Calculated properties

Task: estimate the ωB97M-V/SMD//B3LYP-D4 with no outer waters result for [Sr(C6H4O2)(H2O)6] dissolved in water (distorted dodecahedral, singlet, ligand bound by 2 phenolic O; ligand, in any protonation state: catecholate).
Answer: lowest Wiberg bond order from Sr to the ligand's phenolic O 0.04, highest Wiberg bond order from Sr to the ligand's phenolic O 0.06, WBI_min(Sr–OH2) 0.04 and maximum Sr–OH₂ Wiberg bond index 0.06